[r2SCAN+rVV10] Cu2LiAsSe4 (space group I-4): total magnetic moment per atom = 0.00 μ_B/atom
[DFT (PBEsol)] RbCN (space group R3m): total magnetic moment per atom = 0.00 μ_B/atom
[r2SCAN meta-GGA] Rh5Fe4 (space group P4/mmm): total magnetic moment per atom = 2.07 μ_B/atom
[DFT (PBE)] Mn2LiF6 (space group P2_1/c): total magnetic moment per atom = 1.00 μ_B/atom
[DFT (PBE)] ideal β-cristobalite gallium phosphate: total magnetic moment per atom = 0.00 μ_B/atom
[r2SCAN+rVV10] RbV2OSe2 (space group P4/mmm): total magnetic moment per atom = 0.00 μ_B/atom
[r2SCAN+rVV10] Ga27CsGe25Te26 (space group P3): total magnetic moment per atom = 0.00 μ_B/atom
[r2SCAN+U] iron oxyfluoride (FeOF) (space group P2_13): total magnetic moment per atom = 0.00 μ_B/atom
[r2SCAN meta-GGA] SrTiP2O8 (space group C2/m): total magnetic moment per atom = 0.00 μ_B/atom
[r2SCAN meta-GGA] Pb5La3 (space group Cmcm): total magnetic moment per atom = 0.00 μ_B/atom
[r2SCAN meta-GGA] NaClO3 (space group P213): total magnetic moment per atom = 0.00 μ_B/atom
[r2SCAN meta-GGA] Fe3MnN4 (space group I-42m): total magnetic moment per atom = 0.10 μ_B/atom
[HSE06 hybrid DFT] Zn2SrOS2 (space group Imm2): total magnetic moment per atom = 0.00 μ_B/atom
[r2SCAN+rVV10] AuNaTe4 (space group P2_1/c): total magnetic moment per atom = 0.00 μ_B/atom
[r2SCAN+U+rVV10] MnCl (space group R-3m): total magnetic moment per atom = 0.00 μ_B/atom
[r2SCAN meta-GGA] TiZr2NaF11 (space group C2/m): total magnetic moment per atom = 0.00 μ_B/atom
[r2SCAN+U] MnRb3F7 (space group P4/mbm) (remark: the magnetic order is undecided): total magnetic moment per atom = 0.27 μ_B/atom
[rev-vdW-DF2] GeAsF7 (space group P1): total magnetic moment per atom = 0.00 μ_B/atom
[r2SCAN+rVV10] Co3O5 (space group P-1): total magnetic moment per atom = 0.00 μ_B/atom
[DFT (PBE)] Cu2Os2La3Br2 (space group P3m1): total magnetic moment per atom = 0.11 μ_B/atom
[r2SCAN meta-GGA] lead metasilicate (PbSiO3) (space group Pna2_1): total magnetic moment per atom = 0.00 μ_B/atom
[r2SCAN+rVV10] K2FeSbSe4 (space group C2/m): total magnetic moment per atom = 0.00 μ_B/atom
[rev-vdW-DF2] hypochlorous acid (HClO) (space group P2_12_12_1): total magnetic moment per atom = 0.00 μ_B/atom
[r2SCAN+U+rVV10] BeMnCl4 (space group Cmcm): total magnetic moment per atom = 0.00 μ_B/atom
[PBE0] HfThSr2O6 (space group R3): total magnetic moment per atom = 0.00 μ_B/atom
[r2SCAN meta-GGA] tetragonal perovskite VPbO3: total magnetic moment per atom = 0.00 μ_B/atom
[HSE06 hybrid DFT] thallium bismuth selenide (TlBiSe2) (space group R-3m): total magnetic moment per atom = 0.00 μ_B/atom
[r2SCAN meta-GGA] Fe2BeAl (space group I4/mmm): total magnetic moment per atom = 0.00 μ_B/atom
[r2SCAN meta-GGA] rhenium trioxide (ReO3) (space group Pmmm): total magnetic moment per atom = 0.00 μ_B/atom
[r2SCAN+rVV10] neptunium trifluoride (NpF3) (space group P6_3/mmc): total magnetic moment per atom = 1.00 μ_B/atom
[r2SCAN meta-GGA] GaRa2O3Cl (space group P4/nmm): total magnetic moment per atom = 0.00 μ_B/atom
[r2SCAN meta-GGA] KAsO3 (space group I4132): total magnetic moment per atom = 0.00 μ_B/atom